## V_S–N pair near the amorphous HfO₂/1L MoS₂ heterointerface, within 1L MoS₂, 1.5 Å away from interface no. 1
TASK results
remark: one site in one model; the same calculation in HSE06 missed its lab check
E(+1/0) − Ev, 1L-MoS₂: 0.30 eV
E(0/-1) − Ev, 1L-MoS₂: 0.78 eV

## V_O+NH defect near the interface of a-Al₂O₃ on single-layer MoS₂, z = 1.5 Å into amorphous Al₂O₃, with z = 0 at interface 1
HISS results
remark: one site in one model; the same calculation in HSE06 missed its lab check
E(+1/0) − Ev, 1L-MoS₂: 0.37 eV